Crystal & Space group & System & Functional & Remark & Density of states within about 0.4 eV of the Fermi level [states/eV per atom] & Net spin moment of the cell [μB] \\
\hline
Ti₅Co₄Pd & P4/mmm, tetragonal & neutral V_{Co} defect (site 1 of 2), 40-atom cell & PBEsol & doubtful & 1.180 & 4.924 \\